Task: estimate the r²SCAN+rVV10 result for a surface Hf atom (bonded to 5 O, and to O of the adsorbate; 0.8 Å below the adsorbate-free surface's top heavy atom) beside reacted O3 (split into O2 (on Hf) and O (on Hf and O)) on clean m-HfO2(001) (adsorbed at a surface density of 0.95 × 10¹⁴ per cm²) (remark: the surface is metastable, as it has a lower form; other products may be lower).
Answer: shortest bond length Hf-O 1.91 Å, longest bond length Hf-O 2.17 Å and bond length Hf-O (to the adsorbate) 2.22 Å